Calculated properties

Crystal	Symmetry	Theory	Remark	Result
BaAu2VSe4	I222	r²SCAN+rVV10	-	B 27.9 GPa
Ca₂Al(OH)₆I·2H₂O	#1	r²SCAN+rVV10	-	V/N 11 Å3/atom
SrIrZnGa	R3m	r2SCAN meta-GGA	-	shortest Ir–Ga distance 2.51 Å; shortest Ir–Zn distance 2.62 Å; shortest Sr–Zn distance 3.10 Å
La₂Mo₂O₇	#88	r²SCAN+U	-	Vzz(La) -17.7 ×10²¹ V/m²; EFG asymmetry parameter η at the La site 0.48; absolute value of eQV_zz/h at the lanthanum nucleus 88.3 MHz; highest NQR transition frequency for La 18.5 MHz; Vzz(Mo) 9.89 ×10²¹ V/m²; EFG asymmetry parameter η at the Mo site 0.80
C10H8O4N6	P-1	r²SCAN+rVV10 shifted to the HSE06 gap	-	direct absorption edge (α = 1 μm⁻¹) 3.71 eV; calculated excess of the optical onset over the energy gap 0.00 eV; direct absorption edge (α = 10 μm⁻¹) 3.75 eV; direct contribution to the absorption coefficient at 589 nm 0.00 per μm; limiting efficiency of a 0.5-micrometre-thick solar cell based on the direct absorption spectrum 0.5 %
Mg₂IrP	#38	r2SCAN meta-GGA	-	V/N 17 Å3/atom
vanadium pentoxide	#62	r²SCAN+rVV10	-	K/G 2.36; longitudinal acoustic velocity 3.68 km s⁻¹; transverse wave speed cT 1.91 km s⁻¹; average sound velocity 2.14 km s⁻¹; TD 262 K; theoretical minimum κL 0.71 W/(m·K)
Ta3TeI7	P63mc	r²SCAN+rVV10	-	energy above the convex hull 0.0 meV atom⁻¹; energy of cohesion 3.98 eV atom⁻¹; calculated density 7.34 g cm⁻³; formation energy with SOC -0.538 eV atom⁻¹
In2ZrS3	P21/m	r²SCAN+rVV10 shifted to the HSE06 gap	-	refractive index in the long-wavelength limit 3.62; optical dielectric constant 13.1; index of refraction at 589 nm 3.88; birefringence in the long-wavelength limit 0.298; birefringence Δn at 589 nm 0.536; direct absorption edge (α = 1 μm⁻¹) 0.55 eV
YMnSe₃	#62	r2SCAN meta-GGA	metallic, and in good metals electrons carry most of the heat	K/G 2.51; longitudinal acoustic velocity 4.36 km s⁻¹; transverse wave speed cT 2.22 km s⁻¹; average sound velocity 2.49 km s⁻¹; TD 267 K; theoretical minimum κL 0.63 W/(m·K)
Ba₃InS₄Cl	#140	r²SCAN+rVV10	-	mean Bader basin volume V_Bader of Ba 26.0 Å3; mean Bader basin volume V_Bader of In 17.6 Å3; mean Bader basin volume V_Bader of S 31.7 Å3; mean Bader basin volume V_Bader of Cl 28.4 Å3
SrPtSb	#187	r²SCAN+rVV10	-	ωp 4.86 eV; root mean square (RMS) electron velocity on the Fermi surface 7.39 ×10⁵ m/s; figure of merit ρ0λ 16.2 ×10⁻¹⁶ Ω m²; ħω_p,min 3.01 eV; maximum plasma frequency 5.56 eV; electrical resistivity times electron mean free path (ρ·λ) for transport along the best axis 13.5 ×10⁻¹⁶ Ω m²
HfNb3(PO4)6	R3	r2SCAN meta-GGA	-	mh (∥ ab) 17 m₀; m*h,∥c 5.7 m₀
CuC6O4N8H4	P-1	r²SCAN+rVV10	-	electron DOS effective mass 24 m₀; electron effective density of states (Nc) at 300 K 2.9e+21 per cm³; ΔE to next CB (same spin) 0.96 eV; mh* 7.9 m₀; in-plane hole effective mass 5.7 m₀; valence-band density-of-states effective mass 6.2 m₀
FrAm(PO₄)₂	#12	r2SCAN meta-GGA	-	shortest P–O distance 1.49 Å; shortest Am–O distance 2.13 Å; shortest Fr–O distance 3.25 Å
Rb3Li2GaF9	P-3m1	r2SCAN meta-GGA	-	spontaneous magnetization 0.057 T; spin polarisation at the Fermi level -100 %
EuCo₂Al₉	#191	r2SCAN meta-GGA	-	ΔHf -0.4 eV atom⁻¹
Pt5AuZn4	P4/mmm	r2SCAN meta-GGA	-	ε′(633 nm) -6.9; absorptive part ε2 of the complex permittivity for 633 nm light 16
SrRhF₅	#14	r²SCAN shifted to the HSE06 gap	-	refractive index in the long-wavelength limit 1.67; optical dielectric constant 2.77; index of refraction at 589 nm 1.69; birefringence in the long-wavelength limit 0.057; birefringence Δn at 589 nm 0.068; Abbe number Vd 31
Cs₃Ca₂PuCl₉	#164	r²SCAN+U	-	ΔHf -2.5 eV atom⁻¹
Rb₃SrZn₂F₉	#164	HSE06 hybrid DFT	-	calculated minimum direct band gap 7.08 eV; bandgap calculated with spin–orbit coupling (SOC) 7.07 eV
ScTi5In2	Amm2	r2SCAN meta-GGA	-	mean Bader basin volume V_Bader of Sc 12.6 Å3; mean Bader basin volume V_Bader of Ti 16.5 Å3; mean Bader basin volume V_Bader of In 30.3 Å3
hafnium(IV) nitride	#62	r2SCAN meta-GGA	-	ΔHf -1.9 eV atom⁻¹
TaH₆C₂O₂Br₃	#2	r²SCAN+rVV10	-	shortest H–C distance 1.09 Å; shortest C–O distance 1.41 Å; shortest Ta–O distance 1.82 Å; shortest Ta–Br distance 2.49 Å